Computed values

Co substituting for Cu at the coincidence interface of Al-terminated θ-CuAl2(001) with TiN(001) (one impurity atom per 0.72 nm², near-coincidence match of 1:4 surface cells, in-plane rotation 0°, misfit accommodated by straining TiN 0.3% and 0.3%) was studied in r2SCAN (remark: not checked against measurements; an idealized interface, with no sites tried inside the TiN), where its segregation energy from a substitutional site in bulk CuAl2 (negative if bound) (most stable site) equals -0.44 eV.
Within harmonic transition-state theory on RPBE//rev-vdW-DF2, the reaction Rh(EtCp)(chd)* → Rh(cyclo[C(CHCH3)CHCHCHCH])(chd)* + H* on Rh(111) precovered with 7.6 CO per nm² (1.57 nm² cell, chd: 1,3-cyclohexadiene) (remark: any barrier to entering the layer is left out; may be too fast, as any rise to the separated fragments isn't counted) is found to have a log10 of the reaction probability per collision from the gas (300 °C, if the layer doesn't block it) of -19.6.
The Hf-Ge pair (Hf(Y)–Ge(Y)) in cubic Y2O3 (charge -2, on the Y site with 6 O at 2.28 Å and the Y site with 6 O at 2.25 to 2.33 Å, atom: Hf with 6 O at 1.97 to 2.22 Å, part of the defect) was studied in r2SCAN ΔSCF (remark: such values missed their lab check, which had only other elements; the frozen core may make Hf's shifts 10 to 20% too large), where its initial-state part of the Hf 4f shift (relative to Hf on Y's site at charge +1) equals -1.20 eV.
Within r2SCAN, cleavage through a sheet of Hf on Cu sites in the (100) plane of Cu (space group Fm-3m) (3.92 Hf per nm² or 1 per 4 primitive cells of the plane, neutral cell, cut between atomic planes 1.79 Å apart) (remark: this method missed its lab check) is found to have a change in the relaxed work of separation per Hf atom (its segregation energy from the crystal to the new surface, negative if it embrittles) of -0.07 eV and a relative change in the relaxed work of separation (from the pure crystal's) of -1.3 %.